First-principles data

At the r2SCAN ΔSCF on r2SCAN+rVV10 geometries level, a C atom (bonded to 3 H and C; one of 2 alike) of intact adsorbed iPrOH on clean a-InGaZnO₄ slab (coverage 0.86 per nm²) (remark: not checked against measurements; one small patch, and a learned potential made the glass) shows a core-level C 1s binding-energy shift (relative to C bonded to 3 H and C in gaseous iPrOH) of -0.10 eV, an initial-state part of the C 1s shift (relative to C bonded to 3 H and C in gaseous iPrOH) of 1.03 eV and a final-state (screening) part of the C 1s shift (relative to C bonded to 3 H and C in gaseous iPrOH) of -1.13 eV.
At the PBEsol ΔSCF on r2SCAN+rVV10 geometries level, an N atom (in C4H14N3Ti; bonded to 2 H and Ti; donating an H bond to N) of the adsorbed product of the step N-Ti(NMe2)3* + NH3 → N-Ti(NH2)(NMe2)2* + HNMe2 (earlier: Ti(NMe2)4 binds at N-H and loses NMe2 as HNMe2) on β-Si₃N₄ (0001) with surface densities of 6.0 nm⁻² for NH₂ and 6.0 nm⁻² for NH (coverage 0.67 per nm²) (remark: not checked against measurements; the product may have lower forms) shows an EB(N 1s) − EB(N 1s of N bonded to 3 H in gas-phase NH₃) of -3.87 eV.
According to ωB97M-V//ωB97X-D3(BJ), the electron-induced heterolytic dissociation YCl₃(OH₂) → YCl₃⁻ + H₂O⁺ in the gas phase (remark: not checked against measurements) has a thermochemical onset at 0 K of 12.21 eV.
According to rev-vdW-DF2//r2SCAN+rVV10, Hf(MeCp)2Me(OMe) adsorbed on α-cristobalite SiO2(101) with 4.9 single silanols per nm² (coverage 0.61 per nm², intact) (remark: the same calculation in r2SCAN+rVV10 missed its lab check) has an adsorbate binding energy Eb (more negative = stronger binding) of -1.00 eV.
At the HSE06+D3(BJ)//r2SCAN+rVV10 level, a single Mo adatom on Si(100)-(2×1), with one OH and one H on each dimer, and every OH on the same side of the row (including any reaction with the surface) (remark: the same calculation in r2SCAN+rVV10 missed its lab check; an atom lies within the surface; it reacts with the surface, and a lower structure may well be missing) shows a single-atom adsorption strength relative to the gas-phase atom (higher = more strongly bound) of 2.81 eV.
At the r2SCAN+rVV10 level, polar orthorhombic (Pca21) ZrO2 with Ta on 12.5% of the cation sites and compensating vacancies on 3.12% of the cation sites (stress-free, one quasi-random Zr27Ta4O64 cell) (remark: not checked against measurements) shows an average high-frequency dielectric constant ε∞ of 5.12.
According to HSE06 on r2SCAN geometries, a Ga atom (bonded to 5 O; 3.63 Å from the defect) at interstitial H (charge -1; as a hydroxyl; nearest metals Zn at 2.3 Å, Zn at 2.4 Å, Ga at 2.4 Å, Zn at 2.7 Å and Zn at 2.9 Å) in amorphous mixed oxide of indium, gallium and zinc in the atomic proportions 1:3:6 (remark: such values missed their lab check; a learned potential made the glass; metals trap two of the electrons, and in HSE06 such forms are almost never as stable as charge +1) has a gallium-71 quadrupolar coupling C_Q of -19.4 MHz.
According to transition-state theory on r2SCAN+rVV10, bis(ethylcyclopentadienyl)ruthenium adsorbed on amorphous HfO₂ with 6.7 OH per 100 Å² of surface (1.19 nm² cell, gas at 10 Pa) (remark: not checked against measurements; crowded by its periodic images; one patch of a glass that a learned potential made) has a log10(equilibrium coverage) of the molecularly adsorbed species at 250 °C, as a fraction of sites and with reactions neglected of -1.1.
At the ωB97M-V//r2SCAN+rVV10 level, CO adsorbed on a free monolayer of MoS2 (coverage 0.72 per nm², intact) (remark: not checked against measurements) shows an adsorbate binding energy Eb (more negative = stronger binding) of -0.12 eV.
At the transition-state theory on rev-vdW-DF2//r2SCAN+rVV10 level, tricarbonyl(trimethylenemethane)ruthenium adsorbed on a full inhibitor layer of butanal (bound by butanal → C4H7O* + ½ H2; 3.8 per nm²) on clean Ru(0001) surface (1.57 nm² cell) (remark: not checked against measurements; with estimated vibrations) shows a log10 of the rate coefficient for molecular desorption in s⁻¹ at 150 °C of 12.7.
According to ωB97M-V//ωB97X-D3(BJ), the gas-phase dissociation SnH3(vinyl) → SnH3 + C2H3 (remark: not checked against measurements) has a dissociation energy at 0 K of 3.22 eV.
According to DFT (r2SCAN), wurtzite GaN with Be on 2.08% of the cation sites and O on 2.08% of the anion sites (stress-free, one quasi-random Ga47BeN47O cell) (remark: not checked against measurements) has a longitudinal acoustic velocity along c (open circuit) of 8.16 km/s.